First-principles data

Compound & Symmetry & Case & Theory & Remark & Result \\
\hline
α-alumina & - & (H$_{i}$–Zn$_{Al}$) defect complex, net spin 0 μB at charge 0 and 1 μB at charge -1, in a metastable form at charge 0 & DFT-HSE06 & one charge is never the lowest (negative U); such energies were too low in their lab check & vertical photoionization energy (electron release from charge -1) 5.87 eV; vertical emission energy if radiative (hole capture at charge -1) 2.25 eV \\
hexagonal La2O3 & P-3m1 & C on O's site, net spin 1 μB at charge +1 and 2 μB at charge 0, in a metastable form at charge 0 & DD-r2SCAN & one charge is never the lowest (negative U); such values missed their lab check & vertical photoionization energy (electron release from charge 0) 2.37 eV \\
monoclinic hafnium oxide & P2$_{1}$/c & (H$_{i}$–V$_{O}$) defect complex, on the O site with 3 Hf neighbours at a mean 2.08 Å, net spin 0 μB at charge +1 and 1 μB at charge 0 & HISS & one charge is never the lowest (negative U); such values missed their lab check & vertical photoionization energy (electron release from charge 0) 1.58 eV \\
diamond cubic silicon & - & (C$_{i}$–N$_{Si}$) defect complex, net spin 1 μB at charge 0 and 0 μB at charge -1 & DD-r2SCAN & such values missed their lab check & vertical photoionization energy (electron release from charge -1) 0.34 eV; vertical emission energy if radiative (hole capture at charge -1) 0.81 eV; vertical photoionization energy (hole release from charge 0) 1.13 eV \\
diamond-cubic germanium & Fd$\bar{3}$m & (N$_{Ge}$–Al$_{Ge}$) defect complex, net spin 1 μB at charge -1 and 0 μB at charge -2 & DFT-HSE06 & one charge is never the lowest (negative U); such energies were too low in their lab check & vertical photoionization energy (electron release from charge -2) 0.63 eV; vertical emission energy if radiative (hole capture at charge -2) 0.16 eV \\
ordered Hf$_{0.5}$Zr$_{0.5}$O$_{2}$ & Pc & Al$_{Zr}$, net spin 1 μB at charge 0 and 0 μB at charge -1 & DFT-r2SCAN & the same atoms are lower as another defect; the host also self-traps holes; such energies were too low in their lab check & vertical photoionization energy (hole release from charge 0) 1.68 eV \\
wurtzite beryllium oxide & - & F$_{O}$, net spin 1 μB at charge 0 and 0 μB at charge -1 & DFT-r2SCAN & one charge is never the lowest (negative U); such energies were too low in their lab check & vertical photoionization energy (electron release from charge -1) 4.34 eV; vertical emission energy if radiative (hole capture at charge -1) 4.22 eV \\
IGZO & P2/m & (N$_{O}$–Mg$_{Zn}$) defect complex, with its cations ordered, on the O site with 2 Ga + 2 Zn neighbours at a mean 2.03 Å, net spin 1 μB at charge 0 and 0 μB at charge -1 & DD-r2SCAN & the pair isn't bound at some charges; such values missed their lab check & vertical photoionization energy (electron release from charge -1) 2.57 eV; vertical emission energy if radiative (hole capture at charge -1) 1.51 eV; vertical photoionization energy (hole release from charge 0) 4.07 eV \\
anatase (titanium dioxide) & - & V$_{Ti}$, net spin 1 μB at charge -3 and 0 μB at charge -4 & DFT-r2SCAN & one charge is never the lowest (negative U); the host also self-traps holes; such energies were too low in their lab check & vertical photoionization energy (hole release from charge -3) 1.71 eV \\